{"formula": "ordered Sn0.25Ge0.25Si0.5O2", "sg": "Cmm2", "xc": "DFT-LDA", "formation energy [eV per atom]": -2.53}
{"formula": "CdAu2Al", "sg": "P4/mmm", "xc": "hybrid DFT (HSE06)", "remark": "without LO-TO splitting", "highest zone-center phonon frequency [cm⁻¹]": 226}
{"formula": "Hf3TiN4Br4", "sg": "Pm", "xc": "r2SCAN+D3(BJ)", "volume [Å³ per atom]": 17.8}
{"formula": "CdIr2Sn2", "sg": "P-3m1", "case": "+3% biaxial strain in the (0001) plane", "xc": "DFT (r2SCAN)", "remark": "without LO-TO splitting", "highest zone-center phonon frequency [cm⁻¹]": 206}
{"formula": "CsH2N", "sg": "Cm", "xc": "PET-OMAD-S (machine-learned potential)", "volume [Å³ per atom]": 18.3}
{"formula": "NbVAu2", "sg": "P4/mmm", "case": "-1.5% biaxial strain in the (110) plane", "xc": "hybrid DFT (HSE06)", "density of states within about 0.2 eV of the Fermi level [states/eV per atom]": 0.593, "mean Fermi velocity [10⁵ m/s]": 4.592, "energy relative to the unstrained cell [meV/atom]": 3.224, "mean in-plane stress, positive in tension [GPa]": -3.627}
{"formula": "MoIn4", "sg": "Im-3m", "xc": "hybrid DFT (HSE06)", "bulk modulus [GPa]": 79}
{"formula": "Rb2LiTcO4", "sg": "I-4", "xc": "MACE-MPA-0 (machine-learned potential)", "elastic constant C44 [GPa]": 18.94, "Poisson's ratio (Hill average)": 0.281, "longitudinal speed of sound in a polycrystal [km/s]": 3.730, "transverse speed of sound in a polycrystal [km/s]": 2.058, "elastic Debye temperature [K]": 261.5}
{"formula": "NiPdGaAl", "sg": "F-43m", "xc": "DFT (PBEsol)", "bulk modulus [GPa]": 171}
{"formula": "zinc-blende ZnS", "case": "+1% biaxial strain in the (110) plane", "xc": "PET-MAD-S 1.6 (machine-learned potential)", "energy relative to the unstrained cell [meV/atom]": 1.707, "mean in-plane stress, positive in tension [GPa]": 1.399}
{"formula": "AlSiCN", "sg": "P3m1", "xc": "DFT-LDA", "calculated band gap [eV]": 3.24}
{"formula": "CaTiPt2Ge", "sg": "I-4m2", "xc": "revTPSS", "calculated band gap [eV]": 0.00}
{"formula": "Hf3C2P", "sg": "P-3m1", "xc": "r2SCAN-L", "volume [Å³ per atom]": 14.2}
{"formula": "Sr2TeI2", "sg": "P-3m1", "case": "-1% biaxial strain in the (0001) plane", "xc": "HSE06+D3", "calculated smallest direct gap [eV]": 4.050, "energy relative to the unstrained cell [meV/atom]": 1.073, "mean in-plane stress, positive in tension [GPa]": -0.378}
{"formula": "PbSnSSe", "sg": "R3m", "case": "at 1.5 GPa", "xc": "CAM-B3LYP", "calculated band gap [eV]": 2.89}
{"formula": "LaYPdZn", "sg": "F-43m", "xc": "DFT (PBEsol)", "formation energy [eV per atom]": -0.50}
{"formula": "ZrCuGa2", "sg": "P4/mmm", "case": "at 1.5 GPa", "xc": "DFT (PBEsol)", "remark": "without LO-TO splitting", "highest zone-center phonon frequency [cm⁻¹]": 260}
{"formula": "yttrium scandate (YScO3)", "sg": "R3c", "xc": "DD-r2SCANH", "calculated smallest direct gap [eV]": 7.282}
{"formula": "ordered In0.5Al0.5BN2", "sg": "I-4", "xc": "RPA@r2SCAN", "formation energy [eV per atom]": -0.71}
{"formula": "alpha-selenium(IV) oxide", "case": "+2.25% shear strain between [110] and [001]", "xc": "TASK", "calculated band gap [eV]": 4.53}
{"formula": "YTaAs", "sg": "I4/mmm", "case": "+2.25% biaxial strain in the (001) plane, other dimensions held", "xc": "MS-B86bl", "calculated band gap [eV]": 0.00}
{"formula": "ordered Sn0.6Si0.4", "sg": "Imm2", "xc": "SevenNet-l3i5 (machine-learned potential)", "volume [Å³ per atom]": 29.1}
{"formula": "MoRuNi2", "sg": "I-4m2", "xc": "hybrid DFT (HSE06)", "calculated band gap [eV]": 0.00}
{"formula": "ordered Ti0.75Zr0.25C", "sg": "P-6m2", "case": "on the lattice of Hf3ZrC4", "xc": "hybrid DFT (HSE06)", "calculated band gap [eV]": 0.00}